First-principles data

Q: What does GGA-PBEsol give for O(i)^{×} in Ge4SSeTe2 (R3m) (supercell size: 32 atoms) (remark: doubtful: the cells may differ in a second way, such as a distortion that only some of them made, so their differences needn't come from the stated change)?
A: The maximum host-atom displacement is 0.724 Å.

Task: estimate the HSE result for BiAsTe3 (P2_1/m).
Answer: theoretical E_gap 0.81 eV